Crystal, Space group, System, Method, Remark, Result
tetragonal In2Sb4O8BrCl, I4/mmm, -, HSE12, -, 50th-percentile optical transition energy 7.091 eV
La2Fe2P2N, C2/m, "(110) surface, 10.4 Å film", PBEsol, -, mean density of states in a window of roughly ±0.2 eV centred on EF 0.701 states/eV per atom
orthorhombic CoFeSi, Pnma, -, PBEsol, -, E_f -0.46 eV/atom
monoclinic Rh4Co3FeAs8, Cm, -, HSE06, doubtful: it includes the strain energy of another functional's geometry, energy relative to the composition-weighted average of CoRhAs2 and FeRhAs2 in their Pmn21 forms 0.960 meV/atom
La3Bi2Se, -, "(10-10) film, about 12 Å thick (on the ordered crystal's own axes), with Mo for the outermost Bi", optPBE-vdW, -, vacuum work function 3.29 eV
trigonal BiMnCsCl6, P312, "(11-20) surface, 10.2 Å thick", HSE06, -, average nearest-neighbor distance 2.602 Å; film thickness (nucleus to nucleus) 10.15 Å; minimum atomic pair distance r_min 2.301 Å
tetragonal PdRb2Br4Cl2, I4/mmm, -, r²SCAN+rVV10, -, volume per atom 29.1 Å3/atom
monoclinic Ni2Pt3Co, C2/m, "(100) surface, 6.5 Å thick", PBEsol+DMFT, -, largest long-lived d-shell local moment in the paramagnetic state 1.743 μ_B; largest instantaneous d-shell magnetic moment 1.996 μ_B